Calculated properties

Crystal  Symmetry  Case  Theory  Lowest optical-branch frequency at the BZ center (negative for an imaginary mode) [cm⁻¹]
Cs3K3Bi2  P3m1  -  PET-OMAD-S (machine-learned potential)  23.28
ScSn2N3  P-3m1  -  PET-OMAD-S (machine-learned potential)  -474.8
Pd3Hg4  Immm  -  MACE-MPA-0 (machine-learned potential)  28.69
LuIrSi3  I4mm  -  PET-OMat-S (machine-learned potential)  82.18
Ag2TiTe3  Cmc2_1  -  SevenNet-0 (machine-learned potential)  17.34
NiZn13  C2/m  -  DFT-PBEsol  47.34
Xe  P6_3/mmc  at 4.5 GPa  PET-OMat-S+D3(BJ) (machine-learned potential)  43.16
Sc3MoCo4  P4/mmm  -  SevenNet-0 (machine-learned potential)  50.52
YIn2BiTe4  P2/m  -  PET-OMat-S (machine-learned potential)  23.34
FePt5  C2/m  -  PET-OMat-S (machine-learned potential)  70.36
C7H7Cl2CuN7  P-1  at 1.5 GPa  r2SCAN+D3(BJ)  34.53
Ba2TlPCl2  P-6m2  -  DFT (LDA)  31.50
MoIrCo5Al  Amm2  -  MACE-MPA-0 (machine-learned potential)  93.40
BaMgTe2  P4/mmm  -  vdW-DF-C09  -82.53
La3TeO3  R-3  -  SevenNet-l3i5 (machine-learned potential)  81.06
RbGdTe2  R-3m  -  PET-OMat-S (machine-learned potential)  58.70